Computed values

PdNi7Ge4 [P-3m1, #164] / r2SCAN+rVV10 / mean density of states in a window of roughly ±0.4 eV centred on E_F 0.512 states/eV per atom
Ba2Ru3O8 [C2/m, #12] / MS-B86bl / mean density of states in a window of roughly ±0.4 eV centred on E_F 0.624 states/eV per atom
In2SnGeGa2Te6 [Amm2] / DFT-HSE06 / mean density of states in a window of roughly ±0.4 eV centred on E_F 0.335 states/eV per atom
Ti2TaNbNi2Ga10 [I4/mmm, #139], on the lattice of Ti2TaNbNi2Al10 / DFT-r2SCAN / mean density of states in a window of roughly ±0.4 eV centred on E_F 0.640 states/eV per atom
Yb3Ag2HgGe3 [Imm2] / HSE12s / mean density of states in a window of roughly ±0.4 eV centred on E_F 0.457 states/eV per atom
Hf4Fe4Cu2Rh2AlIn3 [Fmm2, #42], +1% biaxial strain in the (001) plane / DFT-r2SCAN / mean density of states in a window of roughly ±0.4 eV centred on E_F 0.657 states/eV per atom / electron spin polarization in an energy window around E_F -11.13 %
Sr4In2P [I41/amd, #141] / SOGGA / mean density of states in a window of roughly ±0.4 eV centred on E_F 0.603 states/eV per atom
Mo3VS8 [P-6m2, #187], at 3 GPa / r2SCAN+rVV10 / mean density of states in a window of roughly ±0.4 eV centred on E_F 0.106 states/eV per atom / electron spin polarization in an energy window around E_F -49.41 % / largest on-site spin moment 0.927 μB
ReW3O12 [Im-3m, #229], on the lattice of U3ReO12 / DFT-r2SCAN / mean density of states in a window of roughly ±0.4 eV centred on E_F 0.173 states/eV per atom
Sc2MnPt9 [P4/mmm] / DFT-r2SCAN / mean density of states in a window of roughly ±0.4 eV centred on E_F 0.680 states/eV per atom / electron spin polarization in an energy window around E_F 8.98 % / largest on-site spin moment 4.212 μB
Cu7Co [I4/mmm, #139] / optB88-vdW / mean density of states in a window of roughly ±0.4 eV centred on E_F 0.659 states/eV per atom / largest on-site spin moment 1.135 μB
Fe3Pd5 [Cmmm, #65], spins alternating (100) planes / vdW-DF-cx / mean density of states in a window of roughly ±0.4 eV centred on E_F 0.941 states/eV per atom / largest on-site spin moment 3.231 μB
D024 TiPt3, +2% biaxial strain in the (0001) plane, other dimensions held / DFT-r2SCAN (remark: doubtful: the average over energy may be far from the value at the Fermi level itself, and can even change the other way) / mean density of states in a window of roughly ±0.4 eV centred on E_F 0.521 states/eV per atom
Zr3Ni4Ge2Si2 [Immm, #71], +3% biaxial strain in the (010) plane / DFT-r2SCAN / mean density of states in a window of roughly ±0.4 eV centred on E_F 0.403 states/eV per atom / E_strained − E_unstrained 25.79 meV/atom / mean in-plane stress σ_∥ (positive = tensile) 8.888 GPa
yttrium diboride [P6/mmm, #191], on the lattice of NpB2 / DFT-HSE06 / mean density of states in a window of roughly ±0.4 eV centred on E_F 0.264 states/eV per atom
niobium disulphide [P63/mmc, #194] / DFT-r2SCAN / mean density of states in a window of roughly ±0.4 eV centred on E_F 0.573 states/eV per atom
Nb2Co3Zn2 [R-3m, #166], spins ferromagnetic / DFT-PBEsol / mean density of states in a window of roughly ±0.4 eV centred on E_F 0.568 states/eV per atom / electron spin polarization in an energy window around E_F 12.50 % / largest on-site spin moment 0.823 μB / shear modulus (VRH average) 43.03 GPa / VRH Young's modulus 118.9 GPa / C11 282.4 GPa
chromium diarsenide [Pnnm, #58], spins up-up-down-down / DFT-PBEsol / mean density of states in a window of roughly ±0.4 eV centred on E_F 0.503 states/eV per atom / largest on-site spin moment 1.837 μB / relative energy (ferromagnetic start = 0) 38.96 meV per Cr atom
PuAl3 [Pm-3m, #221], +4.5% biaxial strain in the (001) plane, other dimensions held / DFT-HSE06 (remark: doubtful: the cells may be in different spin or electronic states, so their differences needn't come from the stated change) / mean density of states in a window of roughly ±0.4 eV centred on E_F 0.331 states/eV per atom
LiTiPtGa [P-43m, #215] / DFT-PBEsol / mean density of states in a window of roughly ±0.4 eV centred on E_F 0.429 states/eV per atom / energy relative to the F-43m ordering 250.3 meV/atom
NiAlCl6 [C2/m, #12] / PBEsol+SOC / mean density of states in a window of roughly ±0.4 eV centred on E_F 0.340 states/eV per atom / largest on-site spin moment 0.660 μB / maximum magnitude of the site-projected orbital moment 0.036 μB
ZrTaCSn [P3m1], P3m1 order with 17% unlike pairs / BLYP / mean density of states in a window of roughly ±0.4 eV centred on E_F 0.468 states/eV per atom
YRu4Si6 [I-42m, #121] / DFT-PBEsol / mean density of states in a window of roughly ±0.4 eV centred on E_F 0.366 states/eV per atom
TaSe5 [Cmcm, #63], at 4.5 GPa / rVV10 / mean density of states in a window of roughly ±0.4 eV centred on E_F 0.365 states/eV per atom